First-principles data

Q: What does r2SCAN+rVV10 give for the Wulff shape of polar orthorhombic (Pca21) Hf0.5Zr0.5O2 (polar axis c, bare, built from the faces (001), (010), (011), (100), (101), (110), (111)) (remark: not checked against measurements)?
A: The area share of the (101) faces is 0.0 %.